First-principles data

With HSE06, we obtain for NaDySe2 (10-11) in R-3m (outermost layer half a layer of Na, subsurface Se, from the bulk band edges) (remark: 4f levels left out) an electron affinity of 2.8 eV. With HSE06, we obtain for BiAsN (001) in Cm (outermost layer N, subsurface N, from the bulk band edges) an electron affinity of 3.2 eV. With r²SCAN+rVV10, we obtain for Ge2SeS (101) in P21/m (outermost layer Ge, subsurface Ge, from the bulk band edges) an electron affinity of 3.8 eV. Calculations on calcium diazide (010) in Fddd (outermost layer 2 N, subsurface CaN2, from the bulk band edges) with HSE06 yield an electron affinity of 2.1 eV. Calculations on CdAl4As4Se (11-20) in R3m (outermost layer CdAl4As4Se, subsurface CdAl4As4Se, from the bulk band edges) with HSE06 yield an electron affinity of 3.5 eV. Calculations on C12H24Br2FeN24O6 (1-10) in P-1 (outermost layer H (out of 3 H), subsurface BrO, 2 H (out of 3 H) and H, from the bulk band edges) with r²SCAN+rVV10 yield an electron affinity of 4.3 eV. With r²SCAN+rVV10, we obtain for the (001) surface of PbVO3Cl in Pnma (ending in O over PbO2, from the bulk band edges) an electron affinity of 5.4 eV. Calculations on ZnBe3Te4 (110) in P-43m (outermost layer ZnBeTe2, subsurface Be2Te2, from the bulk band edges) with r2SCAN yield an electron affinity of 3.1 eV. With r²SCAN+rVV10, we obtain for BiSb3Te6 (100) in Cm (outermost layer 2 Te, subsurface Sb, from the bulk band edges) an electron affinity of 4.4 eV. Calculations on dirubidium chromate (100) in Pnma (outermost layer Rb, subsurface O, from the bulk band edges) with r2SCAN yield an electron affinity of 2.4 eV. Calculations on Ca3MgTe4 (001) in P4/mmm (outermost layer MgTe, subsurface CaTe, from the bulk band edges) with r²SCAN+rVV10 yield an electron affinity of 3.7 eV. Calculations on the (011) surface of AgMnSnS4 in Imma (ending in Sn over Ag, from the bulk band edges) with r2SCAN yield an electron affinity of 4.5 eV. With r2SCAN, we obtain for Ba2LaAg5S6 (31-1) in C2/m (outermost layer S, subsurface Ag, from the bulk band edges) an electron affinity of 3.1 eV. With r2SCAN, we obtain for lithium hexahydroxostannate (011) in P21/c (outermost layer half a layer of H, subsurface Li, from the bulk band edges) an electron affinity of 1.8 eV. With HSE06, we obtain for the (101) surface of Zn2MoO4(TeO3) in P21 (ending in Zn over O, from the bulk band edges) an electron affinity of 3.1 eV. Calculations on Mg4CdTe5 (10-10) in P3m1 (outermost layer Mg3Cd2Te5, subsurface Mg5Te5, from the bulk band edges) with r²SCAN+rVV10 yield an electron affinity of 3.7 eV. Calculations on Mg3NiO4 (310) in Pm-3m (outermost layer MgNiO2, subsurface Mg2O2, from the bulk band edges) with HSE06 yield an electron affinity of 1.0 eV. With r²SCAN+rVV10, we obtain for BiCuO2 (001) in P21/m (outermost layer O, subsurface Bi, from the bulk band edges) an electron affinity of 3.5 eV. Calculations on In3GaSb4 (101) in I-42m (outermost layer half a layer of Sb, subsurface In, from the bulk band edges) with r²SCAN+rVV10 yield an electron affinity of 4.4 eV. Calculations on Cd3BeSe4 (210) in P-43m (outermost layer Se, subsurface CdBe, from the bulk band edges) with HSE06 yield an electron affinity of 4.7 eV. With HSE06, we obtain for Sr2Cu2S3 (310) in C2/m (outermost layer Cu, subsurface Sr, from the bulk band edges) an electron affinity of 2.6 eV. Calculations on rocksaline MgMoN2 (10-10) (outermost layer Mo (out of MoN2), subsurface 2 N (out of MoN2) and 2 Mg, from the bulk band edges) with HSE06 yield an electron affinity of 1.8 eV. Calculations on PbZr3O7 (001) in P21/m (outermost layer O, subsurface O and Zr, from the bulk band edges) with HSE06 yield an electron affinity of 1.8 eV. With HSE06, we obtain for As2Te3O11 (010) in P-1 (outermost layer O, subsurface Te, half a layer of O and As, from the bulk band edges) an electron affinity of 2.6 eV.